Simulation summary

Fe2O3, slab cut parallel to the (100) plane, ~10 Å thick, outermost Fe replaced by Al by HSE06 (remark: doubtful) => electron affinity 3.6 eV
Fr2MgF4(100) slab [#139], d_slab = 6.3 Å by r2SCAN => electron affinity 1.1 eV
AgPbI3 [#36], 2D sheet, 1L by r2SCAN+D3(BJ) => electron affinity 3.6 eV
Sc4GeTe4 [C2/m], (110) surface, 7.6 Å film by r2SCAN => electron affinity 4.1 eV
CsAgCl2, (001) film, about 11 Å thick by HSE06@PBE => electron affinity 2.3 eV
NaO2Cl(100) slab [#15], d_slab = 14.5 Å by LDA => electron affinity 2.7 eV
V2O5 [#12], 2D sheet, 1L by r2SCAN => electron affinity 6.7 eV [experimental value: V2O5 (Pmmn): electron affinity = 6.46 eV]
NaLiSeO4(100) slab [#82], d_slab = 5.3 Å by TASK => electron affinity 0.5 eV